Calculated properties

Crystal	Space group	Method	Voigt–Reuss–Hill shear modulus [GPa]	Young's modulus E in the Hill approximation [GPa]	ν_VRH	Theoretical Vickers hardness (Hv, empirical model) [GPa]	Longitudinal sound velocity vl (polycrystalline) [km s⁻¹]	Transverse elastic wave velocity in the polycrystal [km s⁻¹]
In2GaAlSb4	Amm2	DFT-PBEsol	22.98	59.15	0.287	3.470	3.804	2.078